First-principles data

formula & system & method & remark & ground-state partial charge on cadmium from Bader analysis [e] & change in Cd Bader charge relative to the perfect crystal [e] \\
\hline
sphalerite-type cadmium(II) telluride & V_Te–H_i pair, charge -1, atom: Cd with 1 Cd at 2.77 Å and 3 Te at 2.94 to 3.25 Å, 2.2 Å from the defect & DFT-r2SCAN & the vacancy's electrons may be shared out unevenly & 0.37 & -0.23 \\